Calculated properties

oxygen vacancy with incorporated hydrogen near the interface of amorphous SiO2 on amorphous InGaZnO4, model 2, in the amorphous InGaZnO4, 2.3 Å away from interface 1 by DFT (r2SCAN) (remark: one site in one model; one charge is only metastable; the glass itself may hold the carrier; the passivant doesn't stay bonded at the defect; a nearby site is lower; a lower state of another sort isn't counted; includes a wider rearrangement of the stack; an unsure charge correction; the same calculation in HSE06 missed its lab check) -> thermodynamic charge-state transition energy (+3/+1) measured from the valence band top of amorphous InGaZnO4 2.26 eV